Calculated properties

| Compound | Space group | System | Functional | Remark | Work function [eV] |
|---|---|---|---|---|---|
| tantalum sulfide Ta<sub>5</sub>S<sub>8</sub> | P6<sub>3</sub>/mmc | (10-11) surface plane, top layer 2 S, then Ta, 2 S, 2 S and 4 Ta | r2SCAN | - | 4.91 |
| strontium vanadium oxide SrV<sub>6</sub>O<sub>11</sub> | P6<sub>3</sub>/mmc | (10-10) surface plane, top layer VO<sub>4</sub> (out of SrVO<sub>4</sub>), then 4 V | r2SCAN | - | 3.81 |
| FeSnRuO6 | P42nm | (001) surface, ending in half a plane of FeO2 over RuO2 | r2SCAN | - | 5.10 |
| Ba-Ca-Mg compound Ba<sub>2</sub>Ca<sub>3</sub>Mg<sub>2</sub> | Cmmm | (001) surface plane, top layer CaMg<sub>2</sub>, then Ba<sub>2</sub>Ca<sub>2</sub> | r2SCAN | - | 3.13 |
| barium lanthanum silicide Ba<sub>2</sub>La<sub>3</sub>Si<sub>7</sub> | P-62m | (11-20) surface plane, top layer half a layer of La, then La | r2SCAN | - | 2.38 |
| Y9In3N2 | P-3m1 | (10-10) surface, ending in 2 Y over YInN, 2 Y and YInN | r2SCAN | - | 3.18 |
| γ-Nb4N3 | I4/mmm | (101) surface, ending in Nb over NbN | r2SCAN | - | 3.34 |
| Fe$_{4}$Mn$_{8}$Y (001) | Cm, monoclinic | outermost layer 2 Fe, subsurface Y | r2SCAN | - | 3.38 |
| barium silicide Ba<sub>3</sub>Si<sub>4</sub> | P4<sub>2</sub>/mnm | (100) surface plane, top layer half a layer of Ba, then Si | r2SCAN | The ionisation energy lies outside the usual range, so it may be wrong | 1.61 |
| FeCoGa | I4mm | (001) surface, ending in Fe over Co | r2SCAN | - | 3.70 |
| LaYb3S6 | P21/m | (001) surface, ending in S over Yb | r2SCAN+rVV10 | - | 5.58 |
| La2Mg4IrPd | Amm2 | (001) surface, ending in half a plane of La over La, 2 Mg and Pd | r2SCAN | - | 2.54 |
| titanium phosphide Ti<sub>2</sub>P | P-62m | (0001) surface plane, top layer Ti<sub>3</sub>P, then Ti<sub>3</sub>P<sub>2</sub> | r2SCAN | - | 3.38 |
| ZrTa3C4 | I4/mmm | (101) surface, ending in ZrC over TaC | r2SCAN | - | 2.61 |
| LaPdSb | P63/mmc | (10-12) surface, ending in PdSb over 2 La | r2SCAN+rVV10 | - | 3.29 |
| strontium scandium ruthenium oxide Sr<sub>6</sub>ScRu<sub>2</sub>O<sub>12</sub> | C2/m | (100) surface plane, top layer half a layer of O, then O | r2SCAN | - | 3.37 |
| Ti6Ru7Al16 | Fm-3m | (111) surface, ending in 3 Ti over 3 Al | r2SCAN | - | 3.90 |
| CsCl-type MgSc | - | (100) surface plane, top layer Sc, then Mg | r2SCAN | - | 3.12 |
| CsCl-type ZnZr | - | (100) surface plane, top layer Zr, then Zn | r2SCAN | - | 4.03 |
| tetragonal calcium disilicide | - | (001) surface plane, top layer half a layer of Ca, then Si | r2SCAN | - | 2.99 |
| manganese cobalt germanide Mn<sub>2</sub>CoGe | Imm2 | (001) surface plane, top layer MnGe, then MnCo | r2SCAN | - | 4.00 |
| lanthanum rhodium gallium silicide La<sub>3</sub>Rh<sub>4</sub>Ga<sub>2</sub>Si<sub>2</sub> | Immm | (001) surface plane, top layer La, then Ga | r2SCAN | - | 2.66 |
| AlC<sub>3</sub>Nb<sub>4</sub> MAX phase | - | (10-10) surface plane, top layer Nb<sub>2</sub>AlC<sub>2</sub>, then Nb<sub>4</sub>C<sub>2</sub> | r2SCAN | - | 4.29 |
| C11b PdZr<sub>2</sub> | - | (101) surface plane, top layer half a layer of Pd, then Zr | r2SCAN | - | 3.87 |